1. 3C-silicon carbide (F-43m), platinum atom occupying a silicon lattice site, lowest formation energy configuration for each q: HSE06 hybrid DFT (remark: the spin is unsure; not checked against measurements) isotropic principal value of the elastic dipole (positive if it expands the crystal) (charge -1, Fermi level at the valence band top) 10.7 eV